Simulation summary

amorphous InGaZnO4 of low density (5.53 g/cm³), O atom (neighbours Ga at 1.82 Å (which has 4 O), In at 2.16 Å (6 O), In at 2.28 Å (4 O); 2.71 Å from the defect) at interstitial H (charge -1; as H on metal; nearest metals In at 1.7 Å, Ga at 2.9 Å, In at 2.9 Å, Ga at 3.4 Å and Ga at 3.5 Å)
functional: LAK on r2SCAN geometries
remark: such values missed their lab check; a learned potential made the glass; usually not the lowest form at this charge; includes a lasting rearrangement of the glass
quadrupole coupling C_Q of ¹⁷O: 5.29 MHz
field-gradient asymmetry η: 0.59

amorphous In-Ga-Zn oxide (In:Ga:Zn = 3:1:1), O atom (bonded to 3 In at 2.06 to 2.21 Å), defect-free, quenched sample 4
functional: HSE06 on r2SCAN geometries
remark: such values missed their lab check; a learned potential made the glass; the sign means little, as η is near 1
quadrupole coupling C_Q of ¹⁷O: 3.96 MHz

Ga2O3 in the amorphous phase, O atom (bonded to 3 Ga at 1.85 to 1.94 Å), pristine, quenched model 2
functional: r²SCAN
remark: such values missed their lab check; a learned potential made the glass
quadrupole coupling C_Q of ¹⁷O: 5.45 MHz
field-gradient asymmetry η: 0.33

amorphous multicomponent oxide with In, Ga and Zn cations in a mole ratio of 3:1:2, O atom (bonded to 3 In and 1 Zn; 3.80 Å from the defect) at interstitial H (charge -1; as H on metal; nearest metals Zn at 1.8 Å, In at 1.9 Å, In at 2.8 Å, Zn at 3.1 Å and Ga at 3.3 Å)
functional: HSE06 on r2SCAN geometries
remark: such values missed their lab check; a learned potential made the glass; usually not the lowest form at this charge; the sign means little, as η is near 1
quadrupole coupling C_Q of ¹⁷O: 1.35 MHz

amorphous In-Zn oxide (In:Zn = 2:1), O atom (bonded to 4 In; 3.12 Å from the defect) at an O vacancy holding two H (charge 0; as two H on metals; the missing O was bonded to 4 In; nearest metals In at 2.1 Å, In at 2.2 Å, In at 2.7 Å, In at 3.0 Å and In at 3.5 Å)
functional: r²SCAN
remark: such values missed their lab check; a learned potential made the glass; the structure isn't a minimum in HSE06
quadrupole coupling C_Q of ¹⁷O: 1.93 MHz
field-gradient asymmetry η: 0.74

amorphous multicomponent oxide with In, Ga and Zn cations in a mole ratio of 4:2:3, O atom (bonded to 2 Ga and 2 Zn at 1.84 to 2.37 Å), pristine, quenched model 2
functional: LAK on r2SCAN geometries
remark: such values missed their lab check; a learned potential made the glass
quadrupole coupling C_Q of ¹⁷O: -2.86 MHz

amorphous multicomponent oxide with In, Ga and Zn cations in a mole ratio of 1:3:2, O atom (bonded to 2 In, 1 Ga and 1 Zn; 3.29 Å from the defect) at an O vacancy holding one H (charge -1; as H on metal; the missing O was bonded to 2 In, 1 Ga and 1 Zn; nearest metals Ga at 1.8 Å, In at 1.9 Å, Zn at 2.6 Å, In at 3.0 Å and Ga at 3.6 Å)
functional: r²SCAN
remark: such values missed their lab check; a learned potential made the glass; it may ionize in a larger cell; metals trap two of the electrons, and in HSE06 such forms are almost never as stable as charge +1
quadrupole coupling C_Q of ¹⁷O: -3.14 MHz
field-gradient asymmetry η: 0.48